Calculated properties

crystal	symmetry	functional	result
SrSnSe2	Pmc2_1, #26	DFT-HSE06	calculated band-gap energy 0.67 eV
Y2AlSi	Pmc21	DFT-r2SCAN	density of states at the Fermi level 0.39 per eV per atom
Gd4Zn5Ge6	Cmc21	DFT-r2SCAN	PDOS(EF) of gadolinium 5d orbitals per eV per atom of Gd 0.10; PDOS(EF) of gadolinium 4f orbitals per eV per atom of Gd 0.026; PDOS(EF) of zinc 3d orbitals per eV per atom of Zn 0.004; PDOS(EF) of germanium 4s orbitals per eV per atom of Ge 0.006; PDOS(EF) of germanium 4p orbitals per eV per atom of Ge 0.084
Y6Ge2SbSe3	C2/m, #12	r²SCAN+rVV10	400–700 nm absorption cross section per volume of a sphere in water in the small-particle limit 14 μm²/μm³; 700–1350 nm absorption cross section per volume of a sphere in water in the small-particle limit 5.2 μm²/μm³
C16H10N4	P-1, #2	r²SCAN + spin-orbit coupling	valence-band spin splitting Δv 0.00 meV; valence-band linear Rashba/Dresselhaus spin-splitting coefficient 0.00 eV Å; conduction-band spin splitting Δc 0.00 meV; spin-splitting coefficient α for conduction electrons 0.00 eV Å
Sr3InAs3	Pnma, #62	r²SCAN+rVV10	incompressibility 42 GPa
La3Al4Ge2	C2/m, #12	DFT-r2SCAN	incompressibility 72 GPa
BaPd2In2	P4/nmm, #129	DFT-r2SCAN	average net Bader charge per Ba atom 1.29 e; average net Bader charge per Pd atom -0.89 e; average net Bader charge per In atom 0.25 e
YMnNiSi2	I-4m2	DFT-r2SCAN	bare conduction-electron plasma energy Ep 3.98 eV; lowest bare plasma energy over all polarisations 3.55 eV; position of the lowest plasmon resonance 16.59 eV; solar absorptance αs (opaque) 50 %; daylight transmission at 10 nm thickness 28 %; hyperbolic bandwidth 0.00 eV
TlBa2LaSe4	P2/m, #10	r²SCAN+rVV10	me* along b 0.36 m_0; [101]-direction electron mass 0.37 m_0; [10−1]-direction electron mass 4.3 m_0
Sc3Ni4Ge2Si2	Immm, #71	DFT-r2SCAN	density of states at the Fermi level 0.54 per eV per atom
C6H4IN3	P2_1/c, #14	r²SCAN+rVV10	formation energy per atom 0.17 eV per atom
AgSn3Se4	Cmmm, #65	r²SCAN+rVV10	interband contribution to ε2 at 3 eV 18; interband contribution to ε2 at 5 eV 5.7
C7H12ClCuN5O6	P-1, #2	r²SCAN+rVV10 shifted to the HSE06 gap	direct absorption edge (α = 1 μm⁻¹) 3.24 eV; calculated offset of the absorption onset above the band gap 0.00 eV; direct absorption edge (α = 10 μm⁻¹) 4.00 eV; coefficient of direct absorption for 589 nm light 0.00 per μm; ideal PCE at 0.5 μm absorber thickness (direct transitions only) 1.5 %
Cs3Cr2Br7	I4/mmm, #139	r²SCAN+U+rVV10	formation energy per atom -1.54 eV per atom
CaAu3AlSn	C2/c, #15	DFT-r2SCAN	formation energy per atom -0.47 eV per atom